Computed values

Crystal, Space group, Case, Theory, Calculated widest band gap in the vicinity of the Fermi level [eV], Calculated HOMO-LUMO energy gap ΔE_HL [eV]
magnesium gallate (MgGa₂O₄), I4₁/amd, -, GGA-PBE, 3.093, 3.093
ordered YTa₀.₅Nb₀.₅O₄, C2, "Ta_Nb× center, cell size N_atoms = 48", HSE06@PBE, 5.700, 5.700